In5ScTi4 (110) [P4/mmm, tetragonal], thickness t = 8.5 Å / HSE06 / density of states within about 0.2 eV of the Fermi level: 0.322 states/eV per atom
NbPd, (101)-cut slab, slab thickness ca. 9 Å, Miller indices {111} referred to the underlying cubic lattice / WC / density of states within about 0.2 eV of the Fermi level: 0.998 states/eV per atom
NbW2 [Cmmm], (100) surface, 8.0 Å film / PBEsol / density of states within about 0.2 eV of the Fermi level: 0.939 states/eV per atom
Ge2Pt, (110)-cut slab, ~11 Å thick, outermost Pt replaced by Ni / HSE06 / density of states within about 0.2 eV of the Fermi level: 0.274 states/eV per atom
YZn2Zr [Fm-3m, cubic] / r2SCAN / density of states within about 0.2 eV of the Fermi level: 0.937 states/eV per atom / mean Fermi velocity: 2.589 10⁵ m/s
AlCaGaIr (11-20) [R3m, rhombohedral], thickness t = 4.3 Å / LDA / density of states within about 0.2 eV of the Fermi level: 0.560 states/eV per atom
Co2Ni2Ru3 [Cm, monoclinic] / HISS / density of states within about 0.2 eV of the Fermi level: 0.414 states/eV per atom / spin polarisation near the Fermi level: -13.33 % / largest spin moment on one atom: 2.152 μB
Cl6K2Nb (0001) [P-3m1, trigonal], thickness t = 11.3 Å / HISS+SOC / density of states within about 0.2 eV of the Fermi level: 0.570 states/eV per atom
ThSi2-type YSi2 [I41/amd] / rev-vdW-DF2 / density of states within about 0.2 eV of the Fermi level: 0.424 states/eV per atom
NbRhPt3 [Cmcm] / r²SCAN+SOC / density of states within about 0.2 eV of the Fermi level: 0.763 states/eV per atom
Pd3Se (100) [I-4, tetragonal], thickness t = 12.6 Å / r2SCAN (remark: doubtful: the cells may differ in a second way, such as a distortion that only some of them made, so their differences needn't come from the stated change) / density of states within about 0.2 eV of the Fermi level: 0.678 states/eV per atom
PbYbZn (10-10) [P63mc, hexagonal], thickness t = 8.1 Å / GAM / density of states within about 0.2 eV of the Fermi level: 0.619 states/eV per atom
Ni2AgSn4 [R-3m], (0001) surface, 8.8 Å film / HSE06 / density of states within about 0.2 eV of the Fermi level: 0.564 states/eV per atom
Pd2Zn2Zr [P4/mbm, tetragonal] / r²SCAN+SOC (remark: doubtful) / density of states within about 0.2 eV of the Fermi level: 0.601 states/eV per atom
Hf2RuTa (110) [P4/mmm, tetragonal], thickness t = 11.3 Å / r²SCAN+SOC / density of states within about 0.2 eV of the Fermi level: 0.853 states/eV per atom
hexagonal close-packed Ni (11-20), thickness t = 6.1 Å / PBEsol / density of states within about 0.2 eV of the Fermi level: 1.794 states/eV per atom / spin polarisation near the Fermi level: -80.20 % / largest spin moment on one atom: 0.791 μB